r2SCAN+D4 gives LiOH·3H2O (Cc) a ΔHf of -1.2 eV atom⁻¹.
PBE predicts that NiSc5Si4 (Cmcm) has a theoretical Eg of 0.0 eV.
r2SCAN+rVV10 predicts that Rb4BiBr3 (I41/acd) has a theoretical Eg of 0.9 eV.
PBE gives Ti2CaB6 (P6/mmm) an incompressibility of 196 GPa.
r2SCAN+rVV10 predicts that AcICl3 (P21) has a theoretical Eg of 1.7 eV.
r2SCAN+rVV10 predicts that CoTl2NaCl6 (Fm-3m) (spin polarization neglected) has a mass per unit volume of 4.95 g/cm3 and an E_coh of 3.16 eV atom⁻¹.
PBE gives OsRuTa (Pnma) a ΔHf of -0.2 eV atom⁻¹.
r2SCAN gives Bi5Tl2O12 (P-1) a mass per unit volume of 9.60 g/cm3, an energy relative to the most stable decomposition products of 47 meV atom⁻¹, an E_coh of 3.64 eV atom⁻¹ and a D(EF) of 0.12 per eV per atom.
r2SCAN0 gives LiCsSiF6 (P3m1) an average volume per atom of 18 Å3/atom.
HSE06 predicts that PtO2 (C2/m) has a theoretical minimum direct energy gap of 2.29 eV.
r2SCAN predicts that Fe3Zn (Cmmm) (remark: the magnetic order is undecided) has a maximum local moment m_max of 2.82 μ_B, a magnetization of 0.00 T, an absolute spin polarisation at the Fermi level of 0.0 % and an energy by which FM order is favored over the best competing order of -2 meV per magnetic atom.
r2SCAN gives BeTiC (I41md) a ΔHf of -0.7 eV atom⁻¹.
HSE06 predicts that BiAgTe2 (R-3m) has a magnetic moment of 0.0 μB per atom.
PBE gives Bi2O5 (C2/c) (spin polarization neglected) a theoretical Eg of 0.0 eV.
r2SCAN predicts that BeIrCe (C2/m) has a magnetic moment of 0.0 μB per atom.
PBEsol+DMFT at 600 K with a fixed double counting predicts that GaFeCr4Si2 (I4/mcm) (double counting: fixed, kelvin: 600) has a magnetic-ion share of the DMFT DOS at the gap edge where that share is smaller (0 if gapless or if a wide band sets the gap) of 0.0 %.